At the rev-vdW-DF2 level, the reaction CH3NCH* → CH3NC* + H* on Ru/Si-terminated CsCl-type RuSi(110) (remark: this method missed its lab check) shows a reaction barrier measured from the adsorbed reactant of 0.98 eV.
At the r²SCAN+rVV10//rev-vdW-DF2 level, the reaction Ti(CH3)* → Ti* + CH3* on Si-terminated C54-TiSi2(111) (remark: the same calculation in rev-vdW-DF2 missed its lab check) shows a reaction barrier measured from the adsorbed reactant of 0.40 eV.
According to RPBE//rev-vdW-DF2, the decomposition of surface-bound N$_{2}$H$_{4}$ to surface-bound NH$_{2}$NH and hydrogen adatom on Ni(111) has a reaction barrier measured from the adsorbed reactant of 0.99 eV and a saddle-point energy with respect to the gaseous reactant of 0.60 eV.
According to rev-vdW-DF2, the splitting of surface-bound HCOOH into surface-bound HCOO and H on the rhodium (111) surface already carrying 1.9 cyclopentadienyl ligands per square nanometer (supercell area of 1.57 nm²) (remark: this method missed its lab check on clean surfaces' barriers; an adsorbed state may be short-lived) has a reaction barrier measured from the adsorbed reactant of 0.20 eV.
According to r²SCAN+rVV10//rev-vdW-DF2, Mo(C$_{6}$H$_{6}$)(CO)$_{3}$(ads) → Mo(C$_{6}$H$_{6}$)(CO)$_{2}$(ads) + CO(ads) on Mo(110) (remark: the same calculation in rev-vdW-DF2 missed its lab check; it probably has a faster way to split) has a reaction barrier measured from the adsorbed reactant of 0.48 eV and a saddle-point energy with respect to the gaseous reactant of -5.37 eV.
At the optB88-vdW//rev-vdW-DF2 level, the reaction CCHCHCHC* → CHCHCHC* + C* on Si-terminated ZrSi2(021) (axes c < a < b) (remark: the same calculation in rev-vdW-DF2 missed its lab check) shows a reaction barrier measured from the adsorbed reactant of 0.89 eV.
According to r²SCAN+rVV10//rev-vdW-DF2, the surface reaction Al(CH$_{3}$CH(CH$_{2}$)CH$_{3}$)3Br(ads) → Al(CH$_{3}$CH(CH$_{2}$)CH$_{3}$)3(ads) + Br(ads) on Al$_{3}$Ti(110) with Al termination (remark: the same calculation in rev-vdW-DF2 missed its lab check) has a reaction barrier measured from the adsorbed reactant of 0.56 eV.
According to r²SCAN+rVV10//rev-vdW-DF2, the reaction SiFI* → SiF* + I* on Si-terminated IrSi(011) (axes b < a < c) (remark: the same calculation in rev-vdW-DF2 missed its lab check; the saddle has no imaginary mode on a rigid slab) has a reaction barrier measured from the adsorbed reactant of 0.54 eV.
According to RPBE//rev-vdW-DF2, decomposition of surface-bound Co(PF$_{2}$) to Co* and PF$_{2}$* on Al/Co-terminated CoAl (110) has a reaction barrier measured from the adsorbed reactant of 0.07 eV.
According to RPBE//rev-vdW-DF2, Mo(HI)(NH)I$_{2}$_ads → Mo(NH)I$_{2}$_ads + HI_ads on Mo$_{2}$N(001) (β phase, Mo/N surface termination) (remark: a bond is so stretched that an adsorbate may be little more than its pieces; the program warned about an electronic state; the path may not begin at the reactant's pose; only an estimate, as no saddle converged) has a reaction barrier measured from the adsorbed reactant of 0.26 eV.
According to r²SCAN+rVV10//rev-vdW-DF2, the formation of C* and O* from CO* on Ru(10$\bar{1}$5) already covered by 8.9 CO per nm² (supercell area of 1.35 nm²) (remark: the same calculation in rev-vdW-DF2 missed its lab check on clean surfaces' barriers; the layer rearranges into a higher form than its reference, and a lower one may exist; the search may have missed a lower arrangement of the layer) has a reaction barrier measured from the adsorbed reactant of 1.19 eV, a reverse E$_{a}$ relative to isolated adsorbed products of 1.07 eV and a ΔE$_{a}$,app (covered − clean), with gas-phase reference states of 0.62 eV.
At the r²SCAN+rVV10//rev-vdW-DF2 level, the reaction Ta(NH3)Cp(CO)* → Ta(NH2)Cp(CO)* + H* on N-terminated ε-TaN(10-11) (remark: the same calculation in rev-vdW-DF2 missed its lab check; the barrier may be far too high, as the path may not begin at the reactant's lowest pose) shows a reaction barrier measured from the adsorbed reactant of 1.13 eV.